HSE06 gives Au on Ge's site in rutile GeO2 in P42/mnm (charge 0, spin 1/2, about C2h symmetry, nucleus: O with 2 Ge at 1.86 Å and 1 Au at 1.98 Å, 1.98 Å from the atom with the most spin, mean of 2 alike) a p-orbital spin population in the atom's PAW sphere of 0.036 electrons.
HSE06 predicts that Pd on Si's site in β-Si3N4 in P63/m (charge -2, spin 1, about Cs symmetry, nucleus: N with 2 Si at 1.65 Å and 1 Pd at 2.06 Å, 2.06 Å from the atom with the most spin) has a p-orbital spin population in the atom's PAW sphere of 0.113 electrons.